Calculated properties

With r²SCAN, we obtain for a-(B2O3)0.65(Al2O3)0.35 (remark: a learned potential made the glass) a static dielectric constant of 4.61. Calculations on a-Si25Te75 (at.%) with r²SCAN (remark: a learned potential made the glass) yield a static dielectric constant of 14.7.